First-principles data

Within r2SCAN+rVV10, a gain peak (mostly the scissor of NH2 bonded to Mo) in the infrared difference spectrum (after less before, reacting groups only, field normal to the surface, 20 cm-1 line width) of the step N-MoCl4* + NH3 → N-MoCl3(NH2)* + HCl (earlier: MoCl5 binds at N-H and loses Cl as HCl; one surface proton had also moved) on (0001) face of beta-Si₃N₄ carrying 6.0 NH₂ sites and 6.0 NH sites per nm² (cell covering 1.5 square nanometres) (remark: not checked against measurements; the product may have lower forms) is found to have an IR intensity gain per cell, expressed as a single line of equal peak height of 19 km/mol.

an isolated pair of neutral Ne and Re atoms (lowest electronic state found) was studied in scalar-relativistic r2SCAN, where its relative energy E_rel of the second-lowest vs. the lowest electronic configuration found at 0.6 Å equals 0.23 eV, its relative energy E_rel of the second-lowest vs. the lowest electronic configuration found at 0.7 Å equals 0.72 eV, its relative energy E_rel of the second-lowest vs. the lowest electronic configuration found at 0.8 Å equals 0.50 eV, its relative energy E_rel of the second-lowest vs. the lowest electronic configuration found at 0.9 Å equals 0.48 eV, its relative energy E_rel of the second-lowest vs. the lowest electronic configuration found at 1 Å equals 0.94 eV and its relative energy E_rel of the second-lowest vs. the lowest electronic configuration found at 1.2 Å equals 0.16 eV.